Formula & Space group & Case & Method & Work function [eV] & measured \\
\hline
(110) AuCu3-type YTl$_{3}$ surface & #221 & - & r2SCAN meta-GGA & 3.8 & - \\
(110) LuNbOs$_{2}$ surface & #123 & - & r2SCAN meta-GGA & 4.2 & - \\
(0001) Ta$_{4}$Ga$_{3}$C$_{3}$ surface & #164 & - & r2SCAN meta-GGA & 4.5 & - \\
(01$\bar{1}$1) Ni$_{2}$ZnAl$_{2}$ surface & #164 & spin-paired calculation & r2SCAN meta-GGA & 4.5 & - \\
WNiIr & Imm2 & (110) surface, no spin & r2SCAN meta-GGA & 5.2 & - \\
YB6 & Pm-3m & (111) surface & r2SCAN meta-GGA & 4.2 & YB6 (Pm-3m): work function = 2.2 eV \\
(310) YTa$_{4}$C$_{5}$ surface & #87 & - & r2SCAN meta-GGA & 3.1 & - \\
(101) D022 VAl$_{3}$ surface & - & - & r2SCAN meta-GGA & 4.4 & - \\
(211) YRu surface & #221 & - & r2SCAN meta-GGA & 3.3 & - \\
(110) B2 PdAl surface & #221 & - & r2SCAN meta-GGA & 4.8 & - \\
(101) LaMgAl surface & #62 & - & r2SCAN meta-GGA & 3.1 & - \\
(111) ScMgAl surface & #65 & - & r2SCAN meta-GGA & 3.5 & - \\
(110) ScTiRh$_{2}$ surface & #225 & - & r2SCAN meta-GGA & 4.1 & - \\
Ti5Al3 & I4/mmm & (114) surface & r2SCAN meta-GGA & 4.4 & - \\
(01$\bar{1}$1) Cu$_{2}$Al$_{3}$ surface & #164 & - & r2SCAN meta-GGA & 4.2 & - \\
(111) Heusler YPd$_{2}$Sn surface & - & - & r2SCAN meta-GGA & 4.5 & - \\